Computed values

C13H18N4O2 [P-1] by r2SCAN+rVV10 -> m_e* at 13° from [1−11] 4.5 m₀, m_e* at 10° from [10−1] 16 m₀, m_e* at 14° from [110] 35 m₀
CuCN2 (copper(II) carbodiimide) [Cmcm] by r2SCAN -> electron effective mass along c 0.33 m₀, electron effective mass along the a axis 1.3 m₀
C9H11O3N [P1] by r2SCAN+rVV10 -> effective mass of conduction electrons along a direction inclined 30° to the reciprocal lattice vector a* 1.8 m₀, m_e* at 3° from [11−1] 2.3 m₀, m_e* at 11° from [111] 11 m₀
AlCrCl6 [C2] by r2SCAN+U+rVV10 -> m_e* at 6° from [101] 3.9 m₀, electron effective mass along b 9.4 m₀, m_e* at 7° from [10−1] 30 m₀
RbPdPSe4 [I4/mcm] by r2SCAN+rVV10 -> m_n* parallel to the (001) plane 0.83 m₀, electron effective mass along c 0.36 m₀
Li2AgCrCl6 [R3] by r2SCAN+U -> m_n* parallel to the (001) plane 3.9 m₀, electron effective mass along c 2.1 m₀
CsPaSe2Cl [P2_1/m] by r2SCAN+rVV10 -> electron effective mass along b 9.5 m₀
Ba3CeNi2O8 [P-3m1] by r2SCAN+U -> m_n* parallel to the (001) plane 3.5 m₀, electron effective mass along c 13 m₀